Computed values

- orthorhombic Nb₂SeC (space group Imm2), using the Nb₂SC cell parameters: DFT (r2SCAN) density of states at the Fermi level 0.170 states/eV per atom, mean Fermi velocity 4.410 10⁵ m/s
- TiNbGe2 (space group Amm2): r2SCAN+rVV10 density of states at the Fermi level 0.387 states/eV per atom, mean Fermi velocity 6.431 10⁵ m/s
- orthorhombic VNbSi₂ (space group Cmmm): DFT (PBEsol) density of states at the Fermi level 0.660 states/eV per atom, mean Fermi velocity 4.876 10⁵ m/s
- face-centered cubic W: DFT (PBEsol) density of states at the Fermi level 1.331 states/eV per atom
- tetragonal In₂SbBi (space group P4mm), 3 GPa: revPBE (remark: doubtful) density of states at the Fermi level 0.333 states/eV per atom, mean Fermi velocity 6.987 10⁵ m/s
- cubic SnAuNi₂ (space group Fm-3m): DFT (r2SCAN) density of states at the Fermi level 0.496 states/eV per atom, mean Fermi velocity 7.189 10⁵ m/s, shear modulus (Hill average) 29.28 GPa, Young's modulus (Hill average) 82.98 GPa, elastic constant C11 175.2 GPa, elastic constant C12 161.9 GPa
- tetragonal VBiO₄ (space group P-4m2), 5 GPa: DFT (r2SCAN) density of states at the Fermi level 0.203 states/eV per atom
- hexagonal WAsI (space group P-6m2), 4 GPa: DFT-LDA density of states at the Fermi level 0.707 states/eV per atom
- WReS2Se2 (space group P-6m2), at 6 GPa: SCAN (remark: doubtful) density of states at the Fermi level 0.306 states/eV per atom
- trigonal Ge₂Ga₂Te₅ (space group P-3m1), 2 GPa: DFT-LDA density of states at the Fermi level 0.384 states/eV per atom
- rhombohedral V₂CO (space group R-3m), 1.5 GPa: DFT (PBEsol) density of states at the Fermi level 0.511 states/eV per atom, mean Fermi velocity 4.285 10⁵ m/s
- HfTaC2 (space group R-3m), on the lattice of TiTaC2: WC density of states at the Fermi level 0.259 states/eV per atom, mean Fermi velocity 8.392 10⁵ m/s
- hexagonal ReMoTe₄ (space group P-6m2), 6 GPa: DFT-LDA (remark: doubtful: the k-mesh, or the interpolation on it, may be too coarse) density of states at the Fermi level 0.671 states/eV per atom
- CoNiSi (space group F-43m): DFT (r2SCAN) density of states at the Fermi level 1.502 states/eV per atom, mean Fermi velocity 2.236 10⁵ m/s, spin polarisation near the Fermi level -71.08 %, largest spin moment on one atom 1.703 μB
- cubic SiPb (space group Fm-3m): DFT (PBEsol) density of states at the Fermi level 0.580 states/eV per atom, mean Fermi velocity 13.52 10⁵ m/s
- cubic PbGe (space group F-43m): DFT-LDA density of states at the Fermi level 0.157 states/eV per atom, mean Fermi velocity 8.608 10⁵ m/s
- Pd2AuAg (space group C2/m), at 10 GPa: DFT (PBEsol) density of states at the Fermi level 0.549 states/eV per atom, mean Fermi velocity 5.537 10⁵ m/s
- TaGeSi (space group I4mm): DFT (r2SCAN) density of states at the Fermi level 0.260 states/eV per atom, mean Fermi velocity 8.517 10⁵ m/s
- Cu5NiSn2 (space group Amm2): DFT (PBE) density of states at the Fermi level 0.387 states/eV per atom
- RuSi2 (space group Fm-3m), on the lattice of CoSi2: RPBE density of states at the Fermi level 0.702 states/eV per atom
- Fe2CoPd (space group P4/mmm): DFT (PBEsol) (remark: doubtful) density of states at the Fermi level 0.704 states/eV per atom
- HfTiN2 (space group P-3m1): DFT (PBE) density of states at the Fermi level 0.416 states/eV per atom, mean Fermi velocity 4.079 10⁵ m/s
- hexagonal Ni (space group P6₃/mmc), initialized in the P63/mmc phase: DFT (PBEsol) density of states at the Fermi level 1.836 states/eV per atom, mean Fermi velocity 2.077 10⁵ m/s, spin polarisation near the Fermi level -80.73 %, largest spin moment on one atom 0.623 μB, energy relative to the fcc structure 12.26 meV/atom; vs experiment: Ni (fcc, Fm-3m): ordered moment = 0.6 μB (for Ni, 0 K, neutron diffraction)
- rhombohedral Ag₃InO₂ (space group R-3m): DFT (PBE) density of states at the Fermi level 0.081 states/eV per atom, shear modulus (Hill average) 4.85 GPa, Young's modulus (Hill average) 14.02 GPa, elastic constant C11 45.59 GPa, elastic constant C12 34.36 GPa, elastic constant C13 45.41 GPa
- tetragonal Co₄Mn₄CN (space group P4/mmm): DFT (PBE) density of states at the Fermi level 0.988 states/eV per atom, spin polarisation near the Fermi level -43.09 %, largest spin moment on one atom 2.270 μB
- alpha-SnO, -1.5% (001) biaxial strain: DFT (PBE) density of states at the Fermi level 0.038 states/eV per atom
- Au4PbSnP4 (space group Amm2), -2.25% biaxial strain in the (001) plane: DFT (PBE) (remark: doubtful) density of states at the Fermi level 0.330 states/eV per atom
- trigonal SnSSe (space group P-3m1): DFT-LDA density of states at the Fermi level 0.466 states/eV per atom
- ReMoS2Se2 (space group P3m1): rev-vdW-DF2 density of states at the Fermi level 0.569 states/eV per atom
- orthorhombic ordered NiGe₀.₅Si₀.₅ (space group Pmc2₁): DFT (r2SCAN) density of states at the Fermi level 0.266 states/eV per atom
- tetragonal Sn₂Mo (space group I4/mmm): DFT (r2SCAN) density of states at the Fermi level 0.095 states/eV per atom
- CoTe2 (space group P-3m1): LAK density of states at the Fermi level 0.413 states/eV per atom, mean Fermi velocity 6.739 10⁵ m/s